| Crystal | Symmetry | Theory | Sr-projected mean phonon frequency [1/cm] | Al-projected mean phonon frequency [1/cm] | Se-projected mean phonon frequency [1/cm] |
|---|---|---|---|---|---|
| orthorhombic SrAl$_2$Se$_4$ | Cccm | r2SCAN+rVV10 | 97 | 316 | 143 |